Computed values

We ran r2SCAN+rVV10 on C8H12CuN6O4 (P-1) and found that its μ_0M_s is 0.040 T.

We ran r2SCAN+U on Rb2NaNpBr6 (P2_1/c) and found that its μ_0M_s is 0.13 T.